Computed values

compound	space group	case	functional	remark	result
2-atom Cu nanocluster on Ru(0001) with O occupying 25% of the hcp hollows in a (2×2) superstructure	-	minimum-energy surface-parallel geometry	r2SCAN+rVV10	the slab's magnetism may be an artefact	smallest Cu-Cu separation within the cluster 2.42 angstrom; distance to the nearest surface O atom 2.06 angstrom; sum of the Bader charges of the cluster atoms 0.41 e; cluster net spin magnetic moment from Hirshfeld analysis 0.0 μ_B; adhesion energy relative to the free cluster frozen in its supported geometry (positive = bound) 4.63 eV
gaseous HfCl3(NHMe)⁻	-	doublet, anion of: trichloro(methylamido)hafnium	ωB97X-D3(BJ)	-	shortest Hf–Cl bond length (central atom to ligand) 2.437 angstrom; longest center-to-ligand Hf–Cl distance 2.459 angstrom; Hf–N separation 2.062 angstrom; min ∠Cl-Hf-Cl 95 deg; ∠(Cl–Hf–Cl)_max 158 deg; smallest angle subtended at hafnium by its chlorine and nitrogen neighbours 90 deg
Zr silicate Zr-O scission by H2O2(aq) (cluster model Zr(OH)3-OSi(OH)3, no O-O scission)	-	extra explicit waters: 3, etchant: 1 M, path: new group binds to the metal first	r2SCAN-D4/SMD//B3LYP-D4	this method missed its lab check; the metal has fewer neighbors than in many solids, so may react far more easily than its film; the metal may hold too few waters; ωB97M-V's barriers on metals are below measured ones; forms with a further bridge, which can be much lower, were left out	Gibbs free energy barrier at 25 °C (largest rise from the reactants or any preceding minimum) 36.0 kJ mol⁻¹; log10(k_Eyring/s⁻¹) per bond at 25 °C with 1 mol/L etchant 6.5
alpha-Al2O3	R-3c	Rh on Al's site	r2SCAN with HSE06 band edges	less sure for a partly filled d or f shell; the carriers may be the host's own; a charge may not be stable; the host's gap may be too narrow	ε(2+/1+) − Ev 0.84 eV; Ec − ε(2+/1+) 7.27 eV
pristine rutile TiO2(110)	-	etch step *TiBr + HBr(g) → *TiBr-Br + H (on 1 O) (HBr splitting its H-Br bond; once the site has reacted with 1 HBr), surface unit cell of 1.15 nm²	HSE06-D3(BJ)//r2SCAN+rVV10	not checked against measurements; a barrierless path may exist; a higher saddle may lie on the way; a lower path may exist; sensitive to the slab's thickness; the saddle covers only a later part of the step	ΔE‡ relative to the adsorbed state 0.21 eV; transition-state energy relative to the separated reactants -0.19 eV; overall activation barrier (maximum energy increase from any state to a subsequent one) 0.21 eV
Ru 3-atom cluster supported on TiN(111) with a complete NH layer occupying the next layer of N sites	-	lowest-energy isomer identified, without surface reaction	r2SCAN+rVV10	this method missed its lab check; rests on an intact structure that is metastable against reacting with the surface; an idealized termination	energy gain per atom on clustering of isolated adatoms (positive if clustering is favorable) 0.25 eV; single-atom removal energy, referenced to an isolated adatom on the surface 1.00 eV; formation energy per atom with respect to bulk metal 3.49 eV; energy released per atom on forming the adsorbed cluster from free gas-phase atoms (positive if exothermic) 3.18 eV
silicon-I	-	nitrogen in an interstitial position (N_i)	DD-RSH-CAM	a lower state may be missing; unreliable, as a larger cell changes the relaxation energy greatly; this method missed its lab check on levels	average phonon energy ⟨ħω⟩ for electron trapping at a defect of charge +1 23 meV
aqueous oxidation of the Si-Si bond of Si(SiH3)F2-SiH3 (a cluster model of silicon) by H2O2 with H3O⁺	-	microsolvated by 3 additional waters, 1 M etchant with its components preassociated, oxidation via a stepwise route	ωB97M-V/C-PCM//B3LYP-D4	this method missed its lab check; in ωB97M-V/SMD it lies below a neighboring minimum, so is no barrier from that side	Gibbs energy of activation for TS1 measured from the separated reactants (Si-O formation and H transfer, 25 °C) 58.2 kJ mol⁻¹